a single Mo adatom on Cu(111) with Ag in a quarter of its top layer by transition-state theory on PBEsol with r2SCAN+rVV10's prefactor (remark: not checked against measurements; the added element's arrangement is assumed) => single-path hopping rate in the most favourable direction at 25 °C 400000 s⁻¹, single-path hopping rate in the most favourable direction at 100 °C 9e+06 s⁻¹, single-path hopping rate in the most favourable direction at 250 °C 3.1e+08 s⁻¹, single-path hopping rate in the most favourable direction at 400 °C 2.2e+09 s⁻¹
individual S atom on an uncovered TiN(100) substrate by transition-state theory on rev-vdW-DF2 with r2SCAN+rVV10's prefactor (remark: the same calculation in r2SCAN+rVV10 missed its lab check on barriers; the saddle is unconfirmed; the program warned about an electronic state) => single-path hopping rate in the most favourable direction at 25 °C 3.2e+08 s⁻¹, single-path hopping rate in the most favourable direction at 100 °C 1.9e+09 s⁻¹, single-path hopping rate in the most favourable direction at 250 °C 1.4e+10 s⁻¹, single-path hopping rate in the most favourable direction at 400 °C 4.2e+10 s⁻¹
a single Mo adatom on two layers of pseudomorphic Ir on Rh(111) by transition-state theory on RPBE with PBEsol's prefactor (remark: not checked against measurements; the added element's arrangement is assumed) => single-path hopping rate in the most favourable direction at 25 °C 2200 s⁻¹, single-path hopping rate in the most favourable direction at 100 °C 150000 s⁻¹, single-path hopping rate in the most favourable direction at 250 °C 2e+07 s⁻¹, single-path hopping rate in the most favourable direction at 400 °C 3e+08 s⁻¹
Mo(211) with a single Mo adatom by transition-state theory on PBEsol with r2SCAN+rVV10's prefactor (remark: the same calculation in r2SCAN+rVV10 missed its lab check on barriers) => single-path hopping rate in the most favourable direction at 25 °C 54 s⁻¹, single-path hopping rate in the most favourable direction at 100 °C 7800 s⁻¹, single-path hopping rate in the most favourable direction at 250 °C 2.2e+06 s⁻¹, single-path hopping rate in the most favourable direction at 400 °C 5.2e+07 s⁻¹
Ag(111) with a single Ag adatom by transition-state theory on RPBE with r2SCAN+rVV10's prefactor (remark: the same calculation in r2SCAN+rVV10 missed its lab check on barriers; only a scale, as the barrier is under 3 kT) => single-path hopping rate in the most favourable direction at 25 °C 1.7e+11 s⁻¹, single-path hopping rate in the most favourable direction at 100 °C 2.5e+11 s⁻¹, single-path hopping rate in the most favourable direction at 250 °C 4.1e+11 s⁻¹, single-path hopping rate in the most favourable direction at 400 °C 5.3e+11 s⁻¹
single Ti_ad on clean W₂N(001) (β-Mo₂N type, tetragonal) by transition-state theory on RPBE with rev-vdW-DF2's prefactor (remark: the same calculation in r2SCAN+rVV10 missed its lab check on barriers; the adatom is metastable, as it's lower once it enters or rearranges the surface; the surface is metastable, as it has a lower form) => single-path hopping rate in the most favourable direction at 25 °C 0.048 s⁻¹, single-path hopping rate in the most favourable direction at 100 °C 27 s⁻¹, single-path hopping rate in the most favourable direction at 250 °C 37000 s⁻¹, single-path hopping rate in the most favourable direction at 400 °C 2e+06 s⁻¹
Ru monomer on W(110) with a quarter of the first-layer atoms replaced by Au by transition-state theory on RPBE with r2SCAN+rVV10's prefactor (remark: not checked against measurements; the adatom is metastable, as it's lower once it enters or rearranges the surface; the added element's arrangement is assumed) => single-path hopping rate in the most favourable direction at 25 °C 2.2e-15 s⁻¹, single-path hopping rate in the most favourable direction at 100 °C 6.1e-10 s⁻¹, single-path hopping rate in the most favourable direction at 250 °C 0.0010 s⁻¹, single-path hopping rate in the most favourable direction at 400 °C 2.8 s⁻¹
isolated Co adatom on Au(111) by transition-state theory on r2SCAN+rVV10 (remark: this method missed its lab check on barriers) => single-path hopping rate in the most favourable direction at 25 °C 5.7e+10 s⁻¹, single-path hopping rate in the most favourable direction at 100 °C 1.3e+11 s⁻¹
single rhodium adatom on one pseudomorphic layer of Rh on Ir(111) by transition-state theory on r2SCAN+rVV10 (remark: not checked against measurements; the program warned about an electronic state; functionals disagree on its spin; the added element's arrangement is assumed) => single-path hopping rate in the most favourable direction at 25 °C 3.8e+09 s⁻¹, single-path hopping rate in the most favourable direction at 100 °C 1.3e+10 s⁻¹, single-path hopping rate in the most favourable direction at 250 °C 5.8e+10 s⁻¹
isolated Cu adatom on Co(0001) by transition-state theory on RPBE (remark: the same calculation in r2SCAN+rVV10 missed its lab check on barriers; only a scale, as the barrier is under 3 kT) => single-path hopping rate in the most favourable direction at 25 °C 1.6e+11 s⁻¹, single-path hopping rate in the most favourable direction at 100 °C 2.5e+11 s⁻¹, single-path hopping rate in the most favourable direction at 250 °C 4.3e+11 s⁻¹, single-path hopping rate in the most favourable direction at 400 °C 5.8e+11 s⁻¹
isolated Mg adatom on Ru(0001) by transition-state theory on PBEsol with r2SCAN+rVV10's prefactor (remark: the same calculation in r2SCAN+rVV10 missed its lab check on barriers; only a scale, as the barrier is under 3 kT) => single-path hopping rate in the most favourable direction at 25 °C 2.1e+11 s⁻¹, single-path hopping rate in the most favourable direction at 100 °C 3.4e+11 s⁻¹, single-path hopping rate in the most favourable direction at 250 °C 5.8e+11 s⁻¹, single-path hopping rate in the most favourable direction at 400 °C 7.9e+11 s⁻¹
isolated Cu adatom on Ti(0001) by transition-state theory on r2SCAN+rVV10 with PBEsol's prefactor (remark: this method missed its lab check on barriers; only a scale, as the barrier is under 3 kT) => single-path hopping rate in the most favourable direction at 25 °C 9e+11 s⁻¹, single-path hopping rate in the most favourable direction at 100 °C 1.1e+12 s⁻¹, single-path hopping rate in the most favourable direction at 250 °C 1.3e+12 s⁻¹, single-path hopping rate in the most favourable direction at 400 °C 1.5e+12 s⁻¹
single Cu adatom on one layer of pseudomorphic W on Ta(110) by transition-state theory on r2SCAN+rVV10 (remark: not checked against measurements; the added element's arrangement is assumed) => single-path hopping rate in the most favourable direction at 25 °C 2.1e+06 s⁻¹, single-path hopping rate in the most favourable direction at 100 °C 3.3e+07 s⁻¹, single-path hopping rate in the most favourable direction at 250 °C 7.5e+08 s⁻¹, single-path hopping rate in the most favourable direction at 400 °C 4.2e+09 s⁻¹
isolated Cu atom on pristine Pnma-NiSi(010) (b < a, c) by transition-state theory on RPBE with r2SCAN+rVV10's prefactor (remark: the same calculation in r2SCAN+rVV10 missed its lab check on barriers; the adatom is metastable, as it's lower once it enters or rearranges the surface; the thin slab distorts; the surface is metastable, as it has a lower form) => single-path hopping rate in the most favourable direction at 25 °C 1e+06 s⁻¹, single-path hopping rate in the most favourable direction at 100 °C 2.1e+07 s⁻¹, single-path hopping rate in the most favourable direction at 250 °C 6.9e+08 s⁻¹, single-path hopping rate in the most favourable direction at 400 °C 4.8e+09 s⁻¹
Os(0001) with a single Os adatom by transition-state theory on r2SCAN+rVV10 (remark: this method missed its lab check on barriers) => single-path hopping rate in the most favourable direction at 25 °C 0.58 s⁻¹, single-path hopping rate in the most favourable direction at 100 °C 220 s⁻¹, single-path hopping rate in the most favourable direction at 250 °C 180000 s⁻¹, single-path hopping rate in the most favourable direction at 400 °C 7.8e+06 s⁻¹
single Zn adatom on bare α-quartz SiO2(0001), closed by siloxane bridges by transition-state theory on r2SCAN+rVV10 (remark: this method missed its lab check on barriers; the prefactor is assumed, and may be tenfold off; only a scale, as the barrier is under 3 kT) => single-path hopping rate in the most favourable direction at 25 °C 2.9e+12 s⁻¹, single-path hopping rate in the most favourable direction at 100 °C 4.2e+12 s⁻¹, single-path hopping rate in the most favourable direction at 250 °C 7e+12 s⁻¹, single-path hopping rate in the most favourable direction at 400 °C 9.9e+12 s⁻¹
a single Ru adatom on Nb(110) by transition-state theory on RPBE with r2SCAN+rVV10's prefactor (remark: the same calculation in r2SCAN+rVV10 missed its lab check on barriers) => single-path hopping rate in the most favourable direction at 25 °C 12000 s⁻¹, single-path hopping rate in the most favourable direction at 100 °C 500000 s⁻¹, single-path hopping rate in the most favourable direction at 250 °C 3.5e+07 s⁻¹, single-path hopping rate in the most favourable direction at 400 °C 3.7e+08 s⁻¹